Computed values

According to r2SCAN+rVV10, a neutral missing Si atom (VSi) (site 2 of 3) in Ca2CoPt3Si4 in P-4m2 (30-atom cell, from the pure elements) (remark: doubtful: it includes the strain energy of another functional's geometry) has a formation energy of 1.41 eV.

At the PBEsol level, a neutral missing Rh atom (VRh) in CdPtRh2O6 in Cmmm (30-atom cell, from the pure elements) shows a formation energy of 4.16 eV.

At the r²SCAN level, a neutral missing In atom (VIn) (site 3 of 4) in EuAg4In8 in C2/m (26-atom cell, from the pure elements) (remark: doubtful: it includes the strain energy of another functional's geometry) shows a formation energy of -0.09 eV.

At the PBEsol level, a neutral Pb vacancy (next to 3 S and 3 Se) in Pb5S2Se3 in C2/m (30-atom cell, from the pure elements) shows a formation energy of 2.20 eV.

According to r²SCAN, a neutral O interstitial in Y6PtIn2 in P-62m (27-atom cell, from the pure elements) has a formation energy of -6.09 eV.

According to HSE06, a neutral missing Pt atom (VPt) (next to 4 Pt and 8 Zn) in Pt3AuZn2 in P4/mmm (24-atom cell, from the pure elements) (remark: doubtful: it includes the strain energy of another functional's geometry) has a formation energy of 1.33 eV.

At the PBEsol+D3(BJ) level, a neutral P-on-As antisite defect (PAs) (site 3 of 4) in Ga8P3As4Sb in Pm (32-atom cell, from the pure elements) (remark: doubtful: it includes the strain energy of another functional's geometry) shows a formation energy of -0.10 eV.

At the MACE-MPA-0 (machine-learned potential) level, a neutral O vacancy in Sc2BiO in P4/nmm (32-atom cell, from the pure elements) shows a formation energy of 6.26 eV.